Calculated properties

## VW (space group Fd-3m), neutral C interstitial, 32-atom cell, V-rich
DFT (PBEsol) results
formation enthalpy: 0.39 eV

## MgNi4O8 (space group R-3m), neutral Ni vacancy (site 2 of 2), 26-atom cell, from the pure elements
DFT (PBEsol) results
formation enthalpy: 4.29 eV

## Ga<sub>8</sub>Te<sub>3</sub>Se<sub>4</sub>S (space group Pm, monoclinic), neutral S antisite on the Te site (S<sub>Te</sub>) (site 2 of 3), 32-atom supercell, referenced to the pure elements
rVV10 results
formation enthalpy: -0.76 eV

## Cu2Bi5O12 (space group C2/m), neutral Bi vacancy (site 2 of 3), 38-atom cell, from the pure elements
r2SCAN meta-GGA results
remark: doubtful
formation enthalpy: 5.10 eV

## PdNi<sub>7</sub> (space group Fm-3m, cubic), neutral Ni antisite on the Pd site (Ni<sub>Pd</sub>), 32-atom supercell, Ni-rich conditions
PET-OMat-S (machine-learned potential) results
formation enthalpy: 0.04 eV

## CaPtGe (space group P31m, trigonal), neutral Pt vacancy (V<sub>Pt</sub>) (next to 3 Ca and 6 Ge), 27-atom supercell, referenced to the pure elements
TM results
remark: doubtful: it includes the strain energy of another functional's geometry
formation enthalpy: 2.32 eV

## Ga4Al2P3Sb3 (space group Pm), neutral P vacancy (site 1 of 3), 24-atom cell, from the pure elements
SCAN+rVV10 results
remark: doubtful: it includes the strain energy of another functional's geometry
formation enthalpy: 3.25 eV

## LaRhIn (space group P31m), neutral In vacancy, 27-atom cell, from the pure elements
PET-MAD-S 1.6 (machine-learned potential) results
formation enthalpy: 1.96 eV

## Hf<sub>5</sub>ZrC<sub>4</sub>N<sub>2</sub> (space group P3m1, trigonal), neutral C vacancy (V<sub>C</sub>) (site 3 of 4), 48-atom supercell, referenced to the pure elements
DFT (PBEsol) results
formation enthalpy: 1.56 eV

## Sc<sub>3</sub>PtZn<sub>3</sub>Si<sub>2</sub> (space group P31m, trigonal), neutral Xe at an interstitial site (Xe<sub>i</sub>), 27-atom supercell, referenced to the pure elements
N12 results
remark: doubtful
formation enthalpy: 10.39 eV

## GaAl5P3Sb3 (space group Pmm2), neutral Al vacancy (next to 4 P), 24-atom cell, from the pure elements
SCAN results
remark: doubtful: it includes the strain energy of another functional's geometry
formation enthalpy: 4.55 eV

## GaAl<sub>5</sub>P<sub>3</sub>As<sub>3</sub> (space group Pm, monoclinic), neutral Ga antisite on the As site (Ga<sub>As</sub>) (site 3 of 3), 24-atom supercell, referenced to the pure elements
DFT-LDA results
remark: doubtful: it includes the strain energy of another functional's geometry
formation enthalpy: 2.85 eV